Simulation summary

LDA predicts that V_Se^0 (site 4 of 4) in W3MoSe8 (space group Pmm2, #25) (vs. pure elements, 24 atoms/cell) (remark: doubtful: it includes the strain energy of another functional's geometry) has a formation energy of 3.40 eV.